Computed values

pair of bare Ru(0001) and, as its reference, amorphous HfO2 with 6.7 OH/nm², initial uptake of HfI4 after the inhibitor trimethoxy(propyl)silane (100 Pa; a full layer wherever it stays), 10 Pa precursor partial pressure / transition-state theory on optB88-vdW//r2SCAN+rVV10 (no better than guessing on published processes) (remark: r2SCAN+rVV10 missed its lab check on sticking probabilities; first steps on ideal surfaces, not a film's selectivity; one patch of a glass that a learned potential made; this approach missed its lab check on selectivity; uptake on Ru(0001) is rough) / log10 of the uptake rate on Ru(0001) over that on HfO2 (150 °C): 10.8